amorphous Si0.87Sr0.13Ox
functional: r²SCAN with HSE06's shift
remark: a learned potential made the glass
calculated E_g (Tauc): 6.821 eV
n(633 nm): 1.515

amorphous Se0.42Ge0.31Sb0.16As0.11
functional: r²SCAN with HSE06's shift
remark: a learned potential made the glass; this method failed a lab check: Tauc gap, between like materials
calculated E_g (Tauc): 0.579 eV

amorphous Al37Sr30B27Si6 oxide
functional: r²SCAN with HSE06's shift
remark: a learned potential made the glass
calculated E_g (Tauc): 5.898 eV
n(633 nm): 1.626

amorphous Se0.57Sb0.27Ge0.08Te0.08
functional: r²SCAN with HSE06's shift
remark: a learned potential made the glass; this method failed a lab check: Tauc gap, between like materials
calculated E_g (Tauc): 1.360 eV

amorphous zirconium hafnium magnesium oxynitride (Zr0.43Hf0.37Mg0.2O1.617N0.122)
functional: r²SCAN with HSE06's shift
remark: a learned potential made the glass
calculated E_g (Tauc): 4.478 eV
n(633 nm): 2.126

amorphous Al0.31Ti0.24B0.23Si0.22Ox
functional: r²SCAN with HSE06's shift
remark: a learned potential made the glass
calculated E_g (Tauc): 4.552 eV
n(633 nm): 1.709

amorphous Hf0.33Zr0.31Ta0.21Al0.15Ox
functional: r²SCAN with HSE06's shift
remark: a learned potential made the glass
calculated E_g (Tauc): 4.960 eV
n(633 nm): 2.093

amorphous Hf76Sr24 oxide
functional: r²SCAN with HSE06's shift
remark: a learned potential made the glass
calculated E_g (Tauc): 5.559 eV
n(633 nm): 1.987